Computed values

Calculations on the reaction Ti-O + H2 → Ti-H + H-O of one molecule with one Ti-O bond in amorphous SrTiO3 (at one 1.79 Å bond picked for a low transition state, with the attacked Ti bonded to 5 O, and the leaving O to 1 Ti and 3 Sr at angles of 108°, 119° and 131° to the bond) with r2SCAN+rVV10 (remark: a learned potential made the glass; other bonds change too; reducing the cations instead may be far more favourable; the attacked bond doesn't fully break) yield a zero-point correction to the transition-state energy (relative to the free gas and the empty glass) of 0.12 eV and a zero-point correction to the reaction energy (from the free gas and the empty glass) of 0.23 eV.
Calculations on the insertion VOCl3(g) + SiF2(g) → VO(SiClF2)Cl2(g) with ωB97X-D3(BJ) (remark: a species has a lower, rearranged form) yield a reaction entropy at 298 K and 1 bar of -158.0 J/(mol K) and a zero-point contribution to the reaction enthalpy of 6.4 kJ/mol.
Calculations on B diffusion along the coincidence interface of Ru(0001) with Ta-terminated WC-type TaN(0001) (matched at 16:13 surface cells, rotated by 13.9°, TaN strained by 2.2% and 2.2%) with PBEsol (remark: the same calculation in r2SCAN missed its lab check; an idealized interface) yield an activation energy including any defect formation (along [2-1-10]) of 2.76 eV, an activation energy including any defect formation (along [01-10]) of 2.76 eV, an activation energy in the easiest direction minus the bulk's of 0.95 eV and an activation energy in the easiest direction minus the bulk's, plus the segregation energy of -0.78 eV.
With r2SCAN, we obtain for an O atom (bonded to 1 In, 1 Ga and 2 Zn; to 1 Ga and 2 Zn without the defect; 3.65 Å from the defect) at an O vacancy (charge +2; the missing O was bonded to 2 In and 2 Zn; nearest metals Zn at 1.8 Å, In at 2.3 Å, In at 2.3 Å, Zn at 2.8 Å and Ga at 3.3 Å) in amorphous In-Ga-Zn oxide (In:Ga:Zn = 1:1:2) (remark: not checked against measurements; a learned potential made the glass; without the cell's charged background, about 0.2 eV higher per unit of positive charge; with the core hole its sign may differ) an initial-state O 1s binding-energy shift (relative to its element's mean in the defect-free film) of 0.49 eV and an initial-state O 1s binding-energy shift (relative to the same atom without the defect) of 0.89 eV.